Computed values

We ran HISS on the (10-10) surface of CaCuBi (P-62m) (12.4 Å film) and found that its ionization energy is 2.75 eV.